First-principles data

With r²SCAN+rVV10, we obtain for a surface O atom (bonded to H and Ti, and to Ti of the adsorbate; donating an H bond to O; level with the adsorbate-free surface's top heavy atom) beside the adsorbed product of the step O-Ti(OiPr)3* + O3 → O-Ti(OiPr)2(OCMe2-OOOH)* (earlier: Ti(OiPr)4 binds at O-H and loses OiPr as iPrOH) on hydroxylated anatase TiO$_2$(001) surface (4.7 terminal OH/nm²) (coverage = 0.78/nm2) (remark: the real surface's full reconstruction is left out; the product may have lower forms) a bond length O-H of 0.98 Å, a bond length O-Ti of 1.88 Å, a bond length O-Ti (to the adsorbate) of 2.20 Å and a hydrogen-bond length from H to its acceptor (donated to O) of 2.07 Å.

Calculations on an O vacancy with added N near the interface of amorphous Al2O3 on amorphous InGaZn4O7 (6.4 Å into the amorphous InGaZn4O7 from interface 1) with r2SCAN (remark: one site in one model; includes a wider rearrangement of the stack; not checked against measurements) yield a binding energy (positive if bound) relative to a free N atom (charge +1 before and after) of 3.47 eV.

Calculations on Cl overlayer of adatoms on Al-terminated Al$_3$Ta(110) (surface cell area 1.4 nm²) with r²SCAN+rVV10//rev-vdW-DF2 (remark: not checked against measurements; the surface itself rearranges) yield a mean formation energy per adsorbate (7.2 per nm², against Cl2(g)) of -2.39 eV, a mean formation energy per adsorbate (8.6 per nm², against Cl2(g)) of -2.36 eV and a mean formation energy per adsorbate (10.0 per nm², against Cl2(g)) of -2.29 eV.

With transition-state theory on ωB97M(2)//PBE0-D3(BJ), we obtain for the gas-phase reaction Mo(NEt2)4 → MoH(NEt2)3 + EtN=CHMe (remark: not checked against measurements; the saddle lies below the separated products; a ground state's spin is unsure; the products need a change of spin) a log10 of the high-pressure rate constant in s⁻¹ (200 °C) of 1.4, a log10 of the high-pressure rate constant in s⁻¹ (300 °C) of 3.6 and a log10 of the high-pressure rate constant in s⁻¹ (400 °C) of 5.1.